First-principles data

At the DFT-r2SCAN level, V4La3SrO16 in P-4m2, tetragonal shows a formation energy of -3.10 eV per atom. At the DFT-r2SCAN level, LiY2AgS4 in P2/m shows a formation energy of -1.82 eV per atom. At the DFT-r2SCAN level, NbNaKOF5 in Pna21, orthorhombic shows a formation energy of -3.24 eV per atom. According to r2SCAN+U+rVV10, FeWCl5 in C2/c has a formation energy of -1.13 eV per atom. At the DFT-r2SCAN level, Cr5MoSi2 in P-4m2, tetragonal shows a formation energy of -0.16 eV per atom. At the r2SCAN+U level, Ba2NiPdO5 in Cmc21 shows a formation energy of -1.75 eV per atom. According to r2SCAN+rVV10, C8H28Cl8N4O2Sn in P-1, triclinic has a formation energy of -0.55 eV per atom. According to DFT-r2SCAN, Al4Ag9Mg2 in P-3m1, trigonal has a formation energy of -0.05 eV per atom.